DFT results

CuPt8 (space group I4/mmm), Va_Pt[0] defect (next to 2 Cu and 10 Pt), 27-atom cell, Pt-rich
functional: r2SCAN+SOC
remark: doubtful: it includes the strain energy of another functional's geometry
formation energy E_f: 1.04 eV

Pb3Zn2S5 (space group Cm), neutral S-on-Pb antisite (site 3 of 3), 30-atom cell, from the pure elements
functional: r²SCAN
formation energy E_f: 2.37 eV

TaC (space group P63/mmc), C_i[0] defect, 36-atom cell, Ta-rich
functional: r²SCAN
formation energy E_f: 3.97 eV

AgPd2Mg (space group P4/mmm), Va_Mg[0] defect, 32-atom cell, from the pure elements
functional: r2SCAN+rVV10+SOC
formation energy E_f: 3.13 eV